First-principles data

| Formula | System | Method | Remark | ΔE_rxn (separated reactants → adsorbed products) [eV] | E(separated products) − E(separated reactants) [eV] | ΔE_des (gaseous product) [eV] |
|---|---|---|---|---|---|---|
| amorphous Al2O3 with 7.2 OH per nm² | reaction O-H* + Hf(NO3)4 → O-Hf(NO3)3* + HNO3, 1.11 nm² cell | HSE06-D3(BJ)//r²SCAN+rVV10 | not checked against measurements; one patch of a glass that a learned potential made; other bonds change too; the slab has a lower form | -1.34 | -0.79 | 0.55 |